Simulation summary

compound; space group; theory; result
LiF; Fm-3m; EOM-CCSD; "mean F-center absorption energy (EOM-CCSD) 5.81 eV; position of the lowest-energy component of the F-center band from equation-of-motion CCSD 5.81 eV; energy splitting ΔE of the F center's optical absorption band in EOM-CCSD 0.00 eV"
AgS; R-3m; HSE06; computed VBM–CBM gap 0.00 eV
Er7Os4Ag3; P4/mmm; r2SCAN; bulk modulus K 99 GPa
AgNaO16P6; P1; r2SCAN+rVV10; "stabilisation energy of the self-trapped hole relative to the delocalised hole 0.97 eV; hole polaron level depth (ε_pol − E_VBM) 2.03 eV"